Within transition-state theory on HSE06-D3(BJ)//r2SCAN+rVV10, the reaction [C2H3O2]* + Ru(acac)2(CO)2 → [C2H3O2]Ru(acac)2(CO)* + CO (Ru(acac)2(CO)2 = bis(acetylacetonato)dicarbonylruthenium) at a full inhibitor layer of acetic acid (bound by AcOH + OH* → C2H3O2* + H2O; 3.4 per nm²), less one molecule per cell, on amorphous SiO2 with 4.1 OH per nm² (1.45 nm² cell, gas at 10 Pa) (remark: not checked against measurements; an unconfirmed saddle; one patch of a glass that a learned potential made; the slab has a lower form; with estimated vibrations) is found to have a lg(k/s⁻¹) for the reaction starting from the adsorbed state, 250 °C of -13.2. Within transition-state theory on rev-vdW-DF2//r2SCAN+rVV10, the reaction Ru(cymene)(chd) → Ru(cymene)* + chd (Ru(cymene)(chd) = (1,3-cyclohexadiene)(p-cymene)ruthenium) on β-Si3N4(0001) with surface group densities of 6.0 nm⁻² (OH) and 6.0 nm⁻² (NH) (1.50 nm² surface unit cell, gas-phase pressure of 10 Pa) (remark: this method missed its lab check on sticking probabilities; a lower path may exist; from a constrained structure, not a true saddle; the slab has a lower form; with estimated vibrations) is found to have a lg(k/s⁻¹) for the reaction starting from the adsorbed state, 250 °C of -18.7.